First-principles data

* vacancy-compensated Y-doped zinc-blende ZnO (Y on 4.17% and vacancies on 2.08% of cation sites), cell and ions relaxed to zero stress, single Zn45Y2O48 SQS cell: HSE06 on r2SCAN+rVV10 geometries (remark: this method missed its lab check) computed energy gap (counting any defect levels) 2.59 eV
* CaTiO3 in the perovskite structure with 3 Nd and 3 Al substituting for Ca and Ti, respectively, per 8 f.u., one SQS supercell relaxed to zero stress, P1 symmetry: HSE06 on r2SCAN+rVV10 geometries (remark: not checked against measurements; 4f levels left out) computed energy gap 3.74 eV
* wurtzite GaN with Be on 4.17% of the cation sites and Sn on 4.17% of the cation sites, stress-free, one quasi-random Ga44Be2Sn2N48 cell: HSE06 on r2SCAN+rVV10 geometries (remark: this method missed its lab check) computed energy gap (counting any defect levels) 3.03 eV
* (Li, Ta)-codoped AlN in the rocksalt structure (4.17% and 4.17% of cation sites, respectively), cell and ions relaxed to zero stress, single Al44Li2Ta2N48 SQS cell: r2SCAN+rVV10 (remark: the same calculation in HSE06 missed its lab check) computed energy gap (counting any defect levels) 2.22 eV
* rock salt ZnO with Li on 8.33% of the cation sites and Sc on 8.33% of the cation sites, stress-free, one quasi-random Zn40Li4Sc4O48 cell: DFT (LDA) (remark: the same calculation in HSE06 missed its lab check) computed energy gap (counting any defect levels) 1.64 eV
* (Li, Ga)-codoped ZnO in the rocksalt structure (25% and 25% of cation sites, respectively), cell and ions relaxed to zero stress, single Zn24Li12Ga12O48 SQS cell: HSE06 on r2SCAN+rVV10 geometries (remark: this method missed its lab check) computed energy gap (counting any defect levels) 3.53 eV
* polar Pca2₁ HfO2 with cation-site fractions of 3.12% Si and 3.12% Ce, mechanically free, single SQS configuration Hf30SiCeO64, uniform polarization flip, spacer layers turn polar and polar layers turn into spacers: HSE06 on r2SCAN+rVV10 geometries (remark: another path to the same state is lower) computed energy gap (at the transition state) 4.30 eV
* wurtzite AlN with Ga on 4.17% of the cation sites and La on 4.17% of the cation sites, stress-free, one quasi-random Al44Ga2La2N48 cell: HSE06 on r2SCAN+rVV10 geometries (remark: this method missed its lab check) computed energy gap (counting any defect levels) 4.64 eV
* (Mg, Sn)-codoped GaN in the rocksalt structure (12.5% and 12.5% of cation sites, respectively), cell and ions relaxed to zero stress, single Ga36Mg6Sn6N48 SQS cell: DFT-PBEsol (remark: the same calculation in HSE06 missed its lab check) computed energy gap (counting any defect levels) 0.86 eV
* Ba+Nb co-substituted Hf0.5Zr0.5O2 with the tetragonal P42/nmc structure (cation-site fractions: 6.25% Ba, 12.5% Nb), cell and ions relaxed to zero stress, single Hf13Zr13Nb4Ba2O64 SQS cell: r2SCAN+rVV10 (remark: not checked against measurements; the tetragonal cell is distorted, and is tetragonal only on average) computed energy gap (counting any defect levels) 3.33 eV
* a bilayer of HfSSe (Se-Hf-S from the bottom) on SnS2 in AbC BcA stacking, sites lettered from the bottom, anions in capitals, strained to a common lattice: HSE06 on r2SCAN+rVV10 geometries (remark: not checked against measurements) computed energy gap 1.33 eV
* antipolar orthorhombic (Pbca) ZrO2 with Mg on 6.25% of the cation sites and W on 6.25% of the cation sites, stress-free, one quasi-random Zr28Mg2W2O64 cell: HSE06 on r2SCAN+rVV10 geometries (remark: not checked against measurements) computed energy gap (counting any defect levels) 4.05 eV
* antipolar Pbca phase of ZrO2 with Be substituted on 3.12% of the cation sites and 1.56% of the O sites vacant for charge compensation, in-plane cell vectors of the polar phase's (111) plane scaled by -2% biaxial strain, own orientation of lowest energy, one special quasi-random Zr31BeO63 cell: HSE06 on r2SCAN+rVV10 geometries (remark: not checked against measurements) computed energy gap (counting any defect levels) 5.31 eV
* AbbA CbbC-stacked GaSe-type In2SSe bilayer, upper layer S-In-In-Se and lower layer Se-In-In-S from the bottom, anion positions in capital letters, lowest atomic plane first: rev-vdW-DF2 (remark: not checked against measurements) computed energy gap 1.09 eV
* Hf0.25Zr0.75O2 in the tetragonal P42/nmc structure with Ga replacing 12.5% of the cations, charge-balanced by vacancies on 3.12% of the O sites, cell and ions relaxed to zero stress, single Zr21Hf7Ga4O62 SQS cell: r2SCAN+rVV10 (remark: not checked against measurements; the tetragonal cell is distorted, and is tetragonal only on average) computed energy gap (counting any defect levels) 4.26 eV
* tetragonal P42/nmc phase of HfO2 with Gd (12.5% of cation sites) and Si (6.25% of cation sites), charge-balanced by vacancies on 3.12% of the O sublattice, cell and ions relaxed to zero stress, single Hf26Gd4Si2O62 SQS cell: DFT (LDA) (remark: not checked against measurements; the tetragonal cell is distorted, and is tetragonal only on average; 4f levels left out) computed energy gap (counting any defect levels) 4.24 eV
* magnesium and niobium co-doped ZrO2, antipolar orthorhombic phase (Pbca), at 6.25% and 12.5% of cation sites, respectively, cell and ions relaxed to zero stress, single Zr26Nb4Mg2O64 SQS cell: HSE06 on r2SCAN+rVV10 geometries (remark: not checked against measurements) computed energy gap (counting any defect levels) 4.20 eV
* layered hexagonal (held flat) GaN with Be on 8.33% of the cation sites and Zr on 8.33% of the cation sites, stress-free, one quasi-random Ga40Be4Zr4N48 cell: HSE06 on r2SCAN+rVV10 geometries (remark: this method missed its lab check) computed energy gap (counting any defect levels) 2.66 eV
* wurtzite-structure GaN containing 8.33 at.% magnesium and 4.17 at.% tantalum relative to total cations, 0 GPa, one Ga42Mg4Ta2N48 quasirandom supercell, spatially uniform +P to −P switching through P6_3/mmc: HSE06 on r2SCAN+rVV10 geometries computed energy gap (at the transition state) 2.66 eV
* zinc blende GaN co-doped with 25% Zn and 25% Ge on the cation sites, cell and ions relaxed to zero stress, single Ga24Zn12Ge12N48 SQS cell: HSE06 on r2SCAN+rVV10 geometries (remark: this method missed its lab check) computed energy gap (counting any defect levels) 2.00 eV
* polar orthorhombic HfO2 (space group 29) with cation-site Er at 6.25% and compensating O vacancies on 1.56% of the O sublattice, (001) film, equibiaxial strain +2%, one SQS realization (Hf30Er2O63), lowest unconstrained path found for polarization switching in 32 f.u.: HSE06 on r2SCAN+rVV10 geometries (remark: the saddle is unconfirmed; 4f levels left out) computed energy gap (at the transition state) 5.21 eV
* a bilayer of MoSSe (S-Mo-Se from the bottom) on MoSSe (Se-Mo-S from the bottom) in AbA BcB stacking, at +4% biaxial strain, sites lettered from the bottom, anions in capitals: r2SCAN+rVV10 (remark: not checked against measurements) computed energy gap 0.25 eV
* wurtzite AlN with Be on 4.17% of the cation sites and Sn on 4.17% of the cation sites, stress-free, one quasi-random Al44Be2Sn2N48 cell, lowest unconstrained path found for polarization reversal in 48 formula units: HSE06 on r2SCAN+rVV10 geometries computed energy gap (at the transition state) 4.51 eV
* h-BN-like ZnO with 8.33% Y and 4.17% compensating vacancies on the cation sublattice, constrained to be planar, cell and ions relaxed to zero stress, single Zn42Y4O48 SQS cell: HSE06 on r2SCAN+rVV10 geometries (remark: this method missed its lab check) computed energy gap (counting any defect levels) 2.66 eV
* layered hexagonal ZnO doped with 8.33 cat% Cd, held flat, Zn44Cd4O48 SQS supercell, one configuration, coherent with wurtzite (0001) at +1% biaxial strain: r2SCAN+rVV10 (remark: the same calculation in HSE06 missed its lab check) computed energy gap (counting any defect levels) 1.25 eV
* (Zn, Ti) co-doped layered hexagonal GaN with 8.33% Zn and 8.33% Ti on the cation sites, layers held flat, Ga40Zn4Ti4N48 SQS supercell, one configuration, coherent with wurtzite (0001) at -2% biaxial strain: DFT (LDA) (remark: the same calculation in HSE06 missed its lab check) computed energy gap (counting any defect levels) 1.87 eV
* polar orthorhombic (Pca21) ZrO2 with Mg on 3.12% of the cation sites and Nb on 6.25% of the cation sites, stress-free, one quasi-random Zr29Nb2MgO64 cell, uniform polarization reversal with the polar and spacer layers swapping roles: HSE06 on r2SCAN+rVV10 geometries (remark: the band's highest image may be no saddle; another path to the same state is lower) computed energy gap (at the transition state) 5.19 eV
* P21/c-phase Hf0.5Zr0.5O2 with 3.12% of the cation sites taken by La and 1.56% of the anion sites taken by H, cell and ions relaxed to zero stress, single Zr16Hf15LaO63H SQS cell: DFT-r2SCAN (remark: not checked against measurements) computed energy gap (counting any defect levels) 4.29 eV
* polar orthorhombic Hf0.75Zr0.25O2 (space group 29) with cation-site Ga at 12.5% and compensating O vacancies on 3.12% of the O sublattice, fully relaxed, one Hf21Zr7Ga4O62 SQS, uniform shift-across (SA) switching path through Pbcm, O passing through the cation planes: HSE06 on r2SCAN+rVV10 geometries (remark: includes an atom's hop to another site) computed energy gap (at the transition state) 5.20 eV
* wurtzite-structure AlN containing 4.17 at.% strontium and 4.17 at.% zirconium relative to total cations, stress-free, single Al44Sr2Zr2N48 special quasirandom structure, lowest-barrier path found without constraints for polarization reversal in 48 formula units: HSE06 on r2SCAN+rVV10 geometries computed energy gap (at the transition state) 3.96 eV
* HfO2 in the tetragonal P42/nmc structure with Sr replacing 6.25% of the cations, charge-balanced by vacancies on 3.12% of the O sites, in-plane cell vectors of the polar phase's (111) plane scaled by 0% biaxial strain, own orientation of lowest energy, one special quasi-random Hf30Sr2O62 cell: HSE06 on r2SCAN+rVV10 geometries (remark: not checked against measurements; the tetragonal cell is distorted, and is tetragonal only on average) computed energy gap (counting any defect levels) 5.88 eV
* Hf0.5Zr0.5O2 in the tetragonal P42/nmc structure with Pr replacing 18.8% of the cations, charge-balanced by vacancies on 4.69% of the O sites, cell and ions relaxed to zero stress, single Hf13Zr13Pr6O61 SQS cell: DFT-HSE06 (remark: not checked against measurements; the tetragonal cell is distorted, and is tetragonal only on average; nearer to cubic than to tetragonal; 4f levels left out) computed energy gap (counting any defect levels) 5.40 eV